Calculated properties

δ′-LiAl3 (Pm-3m)
functional: PBE
length of lattice vector a: 4.030 angstrom
D_calc: 2.231 g/cm³
average nearest-neighbor distance: 2.849 angstrom
minimum first-shell distance around Al: 2.849 angstrom
largest Al–ligand distance in the first coordination shell: 2.849 angstrom
experiment: a = 4.01 Å (δ' (L12))

Mg1 O3 Zn2 (Cm, monoclinic), -0.75% biaxial strain in the (001) plane
functional: LDA
length of lattice vector a: 11.54 angstrom
cell parameter along the b axis: 3.194 angstrom
lattice parameter c: 7.614 angstrom
D_calc: 4.958 g/cm³
average nearest-neighbor distance: 1.941 angstrom
minimum first-shell distance around Mg: 1.935 angstrom

Al2 Ga1 In1 O6 (Cm, monoclinic)
functional: PBEsol
length of lattice vector a: 12.25 angstrom
cell parameter along the b axis: 3.047 angstrom
lattice parameter c: 5.914 angstrom
D_calc: 5.165 g/cm³
average nearest-neighbor distance: 1.861 angstrom
β angle of the conventional unit cell: 103.1 °

Al1 Bi2 La1 O6 (R3, rhombohedral), at 7.5 GPa
functional: PBEsol
length of lattice vector a: 5.784 angstrom
lattice parameter c: 13.67 angstrom
D_calc: 8.550 g/cm³
average nearest-neighbor distance: 2.038 angstrom
average first-shell bond length around the Bi site: 2.344 angstrom

In3GaP4 (P-43m)
functional: PBE
length of lattice vector a: 5.844 angstrom
D_calc: 4.476 g/cm³
average nearest-neighbor distance: 2.477 angstrom
minimum first-shell distance around P: 2.421 angstrom
largest P–ligand distance in the first coordination shell: 2.569 angstrom

Ge1 Sb2 Se4, freestanding sheet
functional: rev-vdW-DF2
length of lattice vector a: 3.992 angstrom
average nearest-neighbor distance: 2.784 angstrom
thickness t measured between outermost atomic centres: 10.54 angstrom

Li1 Na1 Nb2 O6 (R3, rhombohedral)
functional: PBE
length of lattice vector a: 5.397 angstrom
lattice parameter c: 14.01 angstrom
D_calc: 4.395 g/cm³
average nearest-neighbor distance: 1.960 angstrom

CoPdNi2Ge4 (Pm)
functional: PBEsol
length of lattice vector a: 5.429 angstrom
cell parameter along the b axis: 3.406 angstrom
lattice parameter c: 5.927 angstrom
D_calc: 8.686 g/cm³
average nearest-neighbor distance: 2.351 angstrom
β angle of the conventional unit cell: 90.30 °

S4 Se4 Sn3 Ti1 (P3m1, trigonal), +0.75% biaxial strain in the (0001) plane
functional: PBE+D3(BJ)
length of lattice vector a: 3.711 angstrom
lattice parameter c: 23.52 angstrom
D_calc: 5.021 g/cm³
average nearest-neighbor distance: 2.609 angstrom
minimum first-shell distance around Se: 2.625 angstrom
largest Se–ligand distance in the first coordination shell: 2.698 angstrom

Ag1 F1 O1 Sr1 (P4/nmm, tetragonal), at 4 GPa
functional: PBE
length of lattice vector a: 3.773 angstrom
lattice parameter c: 8.563 angstrom
D_calc: 6.279 g/cm³
average nearest-neighbor distance: 2.467 angstrom
minimum first-shell distance around F: 2.420 angstrom
largest F–ligand distance in the first coordination shell: 2.668 angstrom

Si6 Ta1 V1 Zr1 (P2, monoclinic)
functional: r2SCAN
length of lattice vector a: 4.750 angstrom
cell parameter along the b axis: 6.579 angstrom
lattice parameter c: 4.796 angstrom
D_calc: 6.247 g/cm³
average nearest-neighbor distance: 2.541 angstrom
β angle of the conventional unit cell: 119.3 °

GaAlP2 (R3m)
functional: PBEsol
length of lattice vector a: 3.858 angstrom
lattice parameter c: 18.90 angstrom
D_calc: 3.245 g/cm³
average nearest-neighbor distance: 2.361 angstrom
minimum first-shell distance around Ga: 2.361 angstrom
largest Ga–ligand distance in the first coordination shell: 2.362 angstrom

Hf2 Se6 Ti1 (R-3, rhombohedral), +1.2% uniaxial strain along [11-20]
functional: PBE+D3(BJ)
length of lattice vector a: 6.322 angstrom
lattice parameter c: 17.96 angstrom
D_calc: 6.991 g/cm³
average nearest-neighbor distance: 2.598 angstrom
minimum first-shell distance around Ti: 2.580 angstrom
largest Ti–ligand distance in the first coordination shell: 2.588 angstrom

Ba1 Hf1 O6 Sr1 Ti1 (F-43m, cubic)
functional: r2SCAN
length of lattice vector a: 8.088 angstrom
D_calc: 6.871 g/cm³
average nearest-neighbor distance: 2.162 angstrom

B3 Ga4 P7 (Cm, monoclinic), -1.5% uniaxial strain along [001]
functional: PBE
length of lattice vector a: 15.85 angstrom
cell parameter along the b axis: 3.574 angstrom
lattice parameter c: 8.696 angstrom
D_calc: 3.843 g/cm³
average nearest-neighbor distance: 2.103 angstrom
minimum first-shell distance around Ga: 2.284 angstrom

Ge1 Si3 Ti2 W2 (Pmm2, orthorhombic), -1% biaxial strain in the (010) plane
functional: PBEsol
length of lattice vector a: 3.011 angstrom
cell parameter along the b axis: 8.103 angstrom
lattice parameter c: 4.733 angstrom
D_calc: 8.921 g/cm³
average nearest-neighbor distance: 2.603 angstrom
minimum first-shell distance around Ti: 2.603 angstrom